DFT results

## Mo3Si in Pm-3n, Au migration by the interstitial mechanism
r2SCAN results
gold Bader net charge in the minimum-energy state: -1.32 e
m_Au, lowest-energy state: 0 μ_B
relaxation volume in the lowest-energy state: 26.1 Å3
nearest gold-silicon separation in the lowest-energy state: 2.38 Å
nearest gold-molybdenum separation in the lowest-energy state: 2.74 Å